Computed values

According to RPBE, diffusion of the interstitial N along the coincidence interface of Al3Sc(111) with N-terminated wurtzite AlN(000-1) (matched at 4:13 surface cells, rotated by 13.9°, AlN strained by 3.2% and 3.2%) (remark: the same calculation in r2SCAN missed its lab check; an idealized interface) has a segregation energy relative to the same defect in bulk Al3Sc (negative = favourable) of -1.41 eV.
According to RPBE, diffusion of the pair of substitutional Ti and a vacancy on Al sites along the Σ5 (210)[001] symmetric tilt grain boundary in L12 Al3Sc (remark: not checked against measurements; not relaxed in its magnetic state) has a segregation energy relative to the same defect in bulk Al3Sc (negative = favourable) of -1.09 eV.